Within r²SCAN, a small electron polaron in ilmenite-type CuVO3 (space group R-3, rhombohedral) (remark: no self-trapped carrier was found) is found to have a trapping energy E_trap of 0.00 eV.
Within r2SCAN+rVV10, a self-trapped hole (STH) in copper(I) dicyanamide (space group Cmcm, orthorhombic) (remark: no self-trapped carrier was found) is found to have a trapping energy E_trap of 0.00 eV.
A self-trapped electron in 3R-MoSeS (space group R3m) was studied in r2SCAN+rVV10 (remark: no self-trapped carrier was found), where its trapping energy E_trap equals 0.00 eV.
Within r2SCAN+rVV10, a self-trapped hole (STH) in γ-Sr2GeSe4 is found to have a trapping energy E_trap of 0.14 eV, a height of the level above the top of the valence band of 0.66 eV and a lattice distortion energy of 0.52 eV.
A self-trapped hole (STH) in gold tin phosphide Au3SnP7 (space group P2_1/m, monoclinic) was studied in r²SCAN (remark: no self-trapped carrier was found), where its trapping energy E_trap equals 0.00 eV.
A small electron polaron in BeSeO3·H2O (space group P2_12_12_1, orthorhombic) was studied in r²SCAN, where its trapping energy E_trap equals 1.43 eV, its trap level below the conduction band edge equals 3.76 eV and its lattice distortion energy equals 2.33 eV.
A self-trapped hole in Rb2SbB3O8 (space group P21/c) was studied in r²SCAN, where its trapping energy E_trap equals 1.07 eV, its height of the level above the top of the valence band equals 2.38 eV, its lattice distortion energy equals 1.31 eV and its barrier height for site-to-site hopping equals 0.47 eV.
Within r2SCAN+rVV10, a self-trapped electron in AgGa2AsSe2 (space group I-4m2) (remark: no self-trapped carrier was found) is found to have a trapping energy E_trap of 0.00 eV.
A small electron polaron in Ga4SnSb2Se (space group I-42m, tetragonal) was studied in r2SCAN+rVV10 (remark: no self-trapped carrier was found), where its trapping energy E_trap equals 0.00 eV.
A self-trapped hole (STH) in cadmium germanium nitride (space group I-42d, tetragonal) was studied in r²SCAN (remark: no self-trapped carrier was found), where its trapping energy E_trap equals 0.00 eV.
Within r²SCAN, a self-trapped hole (STH) in β-magnesium sulphate is found to have a trapping energy E_trap of 1.04 eV, a height of the level above the top of the valence band of 2.70 eV and a lattice distortion energy of 1.66 eV.
Within r²SCAN, a self-trapped hole (STH) in spurrite (Ca5Si2O8(CO3)) is found to have a trapping energy E_trap of 0.97 eV, a height of the level above the top of the valence band of 2.37 eV and a lattice distortion energy of 1.40 eV.
A small electron polaron in silver bismuth fluoride AgBiF4 (space group P4/mmm, tetragonal) was studied in r²SCAN (remark: no self-trapped carrier was found), where its trapping energy E_trap equals 0.00 eV.
Within r2SCAN+rVV10, a self-trapped electron in Ag2CdSnS4 (space group I-42m) (remark: no self-trapped carrier was found) is found to have a trapping energy E_trap of 0.00 eV.
A small electron polaron in C8H20Cl4N2Pb (space group P2_1/c, monoclinic) was studied in r2SCAN+rVV10 (remark: By its imaginary polar vibration the perfect crystal would distort at 0 K, and these numbers are for the undistorted form), where its trapping energy E_trap equals 0.25 eV, its trap level below the conduction band edge equals 1.31 eV, its lattice distortion energy equals 1.06 eV and its barrier height for site-to-site hopping equals 0.18 eV.
Within r²SCAN, a self-trapped electron in Ca2NF (space group Fd-3m) (remark: no self-trapped carrier was found) is found to have a trapping energy E_trap of 0.00 eV.
A small electron polaron in Mg2TeS (space group P3m1, trigonal) was studied in r2SCAN+rVV10 (remark: no self-trapped carrier was found), where its trapping energy E_trap equals 0.00 eV.
Within r2SCAN+rVV10, a self-trapped electron in Cd4ZnSe5 (space group R3m) (remark: no self-trapped carrier was found) is found to have a trapping energy E_trap of 0.00 eV.
A small electron polaron in CaB5O8(OH)·H2O (space group P2_1/c, monoclinic) was studied in r2SCAN+rVV10, where its trapping energy E_trap equals 1.14 eV, its trap level below the conduction band edge equals 4.84 eV and its lattice distortion energy equals 3.70 eV.
A self-trapped hole (STH) in indium aluminum antimonide InAlSb2 (space group P-4m2, tetragonal) was studied in r2SCAN+rVV10 (remark: no self-trapped carrier was found), where its trapping energy E_trap equals 0.00 eV.
Within r²SCAN, a small electron polaron in zinc beryllium selenide Zn3BeSe4 (space group P-43m, cubic) (remark: no self-trapped carrier was found) is found to have a trapping energy E_trap of 0.00 eV.
A self-trapped hole (STH) in SrSc2(SeO3)4 (space group P-1, triclinic) was studied in r²SCAN, where its trapping energy E_trap equals 0.83 eV, its height of the level above the top of the valence band equals 2.17 eV, its lattice distortion energy equals 1.34 eV and its barrier height for site-to-site hopping equals 0.37 eV.
A self-trapped hole (STH) in layered perovskite Ca3Ti2O7 was studied in r²SCAN, where its trapping energy E_trap equals 0.65 eV, its height of the level above the top of the valence band equals 1.81 eV and its lattice distortion energy equals 1.16 eV.
Within r2SCAN+rVV10, a self-trapped hole in Zn2TeSe (space group I-42d) (remark: no self-trapped carrier was found) is found to have a trapping energy E_trap of 0.00 eV.
A self-trapped hole (STH) in Sr5SeS4 (space group C2/m, monoclinic) was studied in r2SCAN+rVV10, where its trapping energy E_trap equals 0.02 eV, its height of the level above the top of the valence band equals 0.59 eV and its lattice distortion energy equals 0.57 eV.
A self-trapped hole in CaF2 (space group Pnma) was studied in r²SCAN, where its trapping energy E_trap equals 1.85 eV, its height of the level above the top of the valence band equals 4.70 eV, its lattice distortion energy equals 2.85 eV and its barrier height for site-to-site hopping equals 0.49 eV.
Within r²SCAN, a self-trapped electron in MgCd2S3 (space group Imm2) (remark: no self-trapped carrier was found) is found to have a trapping energy E_trap of 0.00 eV.
Within r²SCAN, a self-trapped hole (STH) in AgAlP2S6 (space group Fdd2, orthorhombic) is found to have a trapping energy E_trap of 0.26 eV, a height of the level above the top of the valence band of 0.78 eV and a lattice distortion energy of 0.52 eV.
Within r²SCAN, a small electron polaron in calcium copper nitride CaCuN (space group P4_2/mmc, tetragonal) (remark: no self-trapped carrier was found) is found to have a trapping energy E_trap of 0.00 eV.
Within r²SCAN, a self-trapped electron in Na3BP2 (space group P21/c) is found to have a trapping energy E_trap of 0.22 eV, a trap level below the conduction band edge of 1.20 eV and a lattice distortion energy of 0.98 eV.
A self-trapped hole (STH) in lanthanum palladium oxide La2Pd2O5 (space group P4_2/m, tetragonal) was studied in r²SCAN, where its trapping energy E_trap equals 0.23 eV, its height of the level above the top of the valence band equals 0.62 eV and its lattice distortion energy equals 0.39 eV.
Within r2SCAN+rVV10, a self-trapped hole (STH) in rocksalt lead(II) telluride (remark: no self-trapped carrier was found) is found to have a trapping energy E_trap of 0.00 eV.